First-principles data

formula & space group & system & theory & remark & net spin magnetic moment per cell [μB] & largest on-site spin moment [μB] \\
\hline
Cd6 O8 Sn1 & Fm-3m, no. 225 & neutral O self-interstitial, 30-atom cell & PBEsol & doubtful & 0.111 & 0.033 \\
Lu1 O4 V1 & C2/c, no. 15 & Ru substitutional on Lu, 1 in 4 & r²SCAN & - & 1 & 0.686 \\
Au1 Bi1 K2 & Cmcm, no. 63 & Si substitutional on Bi, 1 in 8 & r²SCAN & - & 1 & 0.211 \\
Cl6 In1 Na3 & P-31c, no. 163 & neutral Na-site vacancy (site 2 of 2), 40-atom cell & LDA & doubtful: the moment doesn't fit the electron count, so bands are partly filled on this k-mesh & 0.865 & 0.066 \\
andalusite (Al$_2$SiO$_5$) & - & Fe substitutional on Al (5-fold site), 1 in 16 & r²SCAN+rVV10 & - & 5 & 3.959 \\
ilmenite-type CdSnO$_3$ & - & Au substitutional on Sn, 1 in 8 & LDA+U & - & 0.928 & 0.306 \\
Br6 Cs2 Po1 & Fm-3m, no. 225 & Al substitutional on Po, 1 in 4 & r²SCAN & - & 1 & 0.116 \\
Al1 Ga1 N4 Zn3 & Cc, no. 9 & neutral Zn-on-Ga antisite defect, 36-atom cell & PBEsol & doubtful: the moment doesn't fit the electron count, so bands are partly filled on this k-mesh & 0.773 & 0.177 \\
ilmenite-type ZnGeO$_3$ & - & Cr substitutional on Ge, 1 in 8 & mBEEF & - & 2 & 2.223 \\
Cs2CoSiO4 & Cmc21 & B substituting for Si, 1 in 4 & PBEsol & - & 13 & 2.467 \\
Al1 Ga1 In2 N4 & Amm2, no. 38 & neutral In-site vacancy, 32-atom cell & LDA & - & 3 & 0.777 \\
monazite-type LaVO$_4$ & - & Ti substitutional on vanadium, 1 in 4 & PBEsol & - & 1 & 0.302 \\